DFT results

Within binary-encounter-Bethe (BEB) theory on Hartree-Fock orbitals with an ωB97M-V threshold, gaseous ZrI4 (name: zirconium tetraiodide) (remark: not checked against measurements; Hartree-Fock's electronic state may differ from DFT's) is found to have a total electron-impact ionization cross section at 10 eV of 0.301 Å², a total electron-impact ionization cross section at 12 eV of 2.10 Å², a total electron-impact ionization cross section at 15 eV of 7.23 Å², a total electron-impact ionization cross section at 20 eV of 13.8 Å², a total electron-impact ionization cross section at 30 eV of 20.6 Å² and a total electron-impact ionization cross section at 50 eV of 24.2 Å². gaseous TeBr(NH2) (name: amidobromotellurium) was studied in binary-encounter-Bethe (BEB) theory on Hartree-Fock orbitals with an ωB97M-V threshold (remark: not checked against measurements), where its total electron-impact ionization cross section at 10 eV equals 0.452 Å², its total electron-impact ionization cross section at 12 eV equals 1.21 Å², its total electron-impact ionization cross section at 15 eV equals 3.10 Å², its total electron-impact ionization cross section at 20 eV equals 5.83 Å², its total electron-impact ionization cross section at 30 eV equals 9.13 Å² and its total electron-impact ionization cross section at 50 eV equals 11.3 Å². gaseous Ni(PF3)4 (name: tetrakis(trifluorophosphine)nickel) was studied in binary-encounter-Bethe (BEB) theory on Hartree-Fock orbitals with an ωB97M-V threshold (remark: not checked against measurements; its ionization threshold is unsure; Hartree-Fock's electronic state may differ from DFT's), where its total electron-impact ionization cross section at 10 eV equals 0.109 Å², its total electron-impact ionization cross section at 12 eV equals 0.466 Å², its total electron-impact ionization cross section at 15 eV equals 1.02 Å², its total electron-impact ionization cross section at 20 eV equals 2.40 Å², its total electron-impact ionization cross section at 30 eV equals 8.40 Å² and its total electron-impact ionization cross section at 50 eV equals 16.2 Å². gaseous PMe3 (name: trimethylphosphine) was studied in binary-encounter-Bethe (BEB) theory on Hartree-Fock orbitals with an ωB97M-V threshold (remark: not checked against measurements), where its total electron-impact ionization cross section at 10 eV equals 0.384 Å², its total electron-impact ionization cross section at 12 eV equals 0.884 Å², its total electron-impact ionization cross section at 15 eV equals 1.98 Å², its total electron-impact ionization cross section at 20 eV equals 4.82 Å², its total electron-impact ionization cross section at 30 eV equals 8.90 Å² and its total electron-impact ionization cross section at 50 eV equals 12.1 Å².